Formula; Symmetry; Case; Theory; Remark; Result
CuMnO2; C2/m; at 300 K; r2SCAN+U; -; "median MFP of heat-carrying phonons 80 nm; median velocity of the phonons responsible for heat conduction 3.8 km s⁻¹; thermal-conductivity-weighted median phonon lifetime 22 ps"
SnMoO2; P2/c; at 300 kelvin; r2SCAN+U+rVV10; "metallic, and in good metals electrons carry most of the heat; the lattice part leaves out scattering by electrons, so may be too high"; "lattice contribution to the thermal conductivity along a within one grain of size 100 nm 3.4 W/m-K; κL along b in a single 100 nm grain 6.2 W/m-K; c-axis κph within one 100 nm crystallite 6.6 W/m-K"
half-Heusler TiRhBi; -; -; r²SCAN; -; "fixed-lattice el-ph contribution to dE_g/dT at room temperature -0.24 meV/K; constant-volume zero-point band-gap renormalisation -35 meV; explicit electron-phonon contribution to the Eg shift at room temperature (zero-point plus thermal) -87 meV"
MgSnF4; P-1; hole-type charge carriers; HSE06 + spin-orbit coupling; -; "thermoelectric power (TEP) at 600 K with doping of 1e+18 per cubic centimetre 685 μV/K; thermoelectric power (TEP) at 600 K with doping of 1e+19 per cubic centimetre 487 μV/K; thermoelectric power (TEP) at 600 K with doping of 1e+20 per cubic centimetre 290 μV/K; thermoelectric power (TEP) at 600 K with doping of 1e+21 per cubic centimetre 105 μV/K"
Dy2O2Te; I4/mmm; hole-type charge carriers; HSE; -; "maximum PF/τ at room temperature 34 ×10¹⁰ W/(m K² s); maximum PF/τ at 600 K 71 ×10¹⁰ W/(m K² s); maximum PF/τ at 900 K 110 ×10¹⁰ W/(m K² s)"
Mg(H2SO4)2(HSO4)2; P21/c; -; r2SCAN+rVV10; -; "average vibrational frequency of the magnesium atoms 309 cm-1; average vibrational frequency of the hydrogen atoms 1581 cm-1; average vibrational frequency of the sulfur atoms 683 cm-1; average vibrational frequency of the oxygen atoms 520 cm-1"
BaGeN2; Cmce; -; r²SCAN; -; εs 17.1
Ba2MnUO6; Fm-3m; -; r2SCAN+U; -; "nearest-neighbour U–O distance 2.09 angstrom; nearest-neighbour Mn–O distance 2.16 angstrom; nearest-neighbour Ba–O distance 3.00 angstrom"
Al4CO4; Cmc21; holes; HSE06 + spin-orbit coupling; The holes are so heavy that they may hop rather than move in bands, which the calculation assumes; "thermoelectric power (TEP) at room temperature with doping of 1e+18 per cubic centimetre 814 μV/K; thermoelectric power (TEP) at room temperature with doping of 1e+19 per cubic centimetre 615 μV/K; thermoelectric power (TEP) at room temperature with doping of 1e+20 per cubic centimetre 417 μV/K; thermoelectric power (TEP) at room temperature with doping of 1e+21 per cubic centimetre 217 μV/K"
Mg4SnGe; R-3m; holes; HSE06 + spin-orbit coupling; -; "thermoelectric power (TEP) at room temperature with doping of 1e+18 per cubic centimetre 165 μV/K; thermoelectric power (TEP) at room temperature with doping of 1e+19 per cubic centimetre 171 μV/K; thermoelectric power (TEP) at room temperature with doping of 1e+20 per cubic centimetre 87 μV/K; thermoelectric power (TEP) at room temperature with doping of 1e+21 per cubic centimetre 31 μV/K"
Rb3Ta(O2)4; I-42m; holes; r2SCAN + spin-orbit coupling; The holes are so heavy that they may hop rather than move in bands, which the calculation assumes; "maximum PF/τ at room temperature 8.9 ×10¹⁰ W/(m K² s); maximum PF/τ at 600 K 8.5 ×10¹⁰ W/(m K² s); maximum PF/τ at 900 K 7.2 ×10¹⁰ W/(m K² s)"
Au2HfTe3; C2/m; holes; r2SCAN + spin-orbit coupling; The undoped crystal's own electrons and holes change the coefficient by 10 μV/K or more up to 10¹⁹ per cm³ at 600 K and up to 10²⁰ at 900 K, and the second set's often at heavier doping and lower temperature too. Those values, of which some even have their sign reversed, hang on the gap, and on giving electrons and holes the same relaxation time. r2SCAN usually makes a gap too narrow. HSE06 gives these bands a gap of 0.71 eV; "thermoelectric power (TEP) at room temperature with doping of 1e+18 per cubic centimetre 519 μV/K; thermoelectric power (TEP) at room temperature with doping of 1e+19 per cubic centimetre 325 μV/K; thermoelectric power (TEP) at room temperature with doping of 1e+20 per cubic centimetre 152 μV/K; thermoelectric power (TEP) at room temperature with doping of 1e+21 per cubic centimetre 46 μV/K"